PET-MAD-S 1.6 (machine-learned potential) predicts that a neutral Ir vacancy in IrCu7 [Fm-3m] (32-atom cell, Cu-rich) has an E_f of 1.6 eV.

HSE12s predicts that Ca2TaNb3Ru6 [I4mm, tetragonal] has an atomic volume of 17 Å3/atom.